Task: estimate the DFT-HSE06 result for La2O3Y (C2/m, no. 12).
Answer: calculated energy band gap 0.00 eV

Task: estimate the SG4 result for As4Ga3In2Sb (R3m, no. 160).
Answer: calculated energy band gap 0.00 eV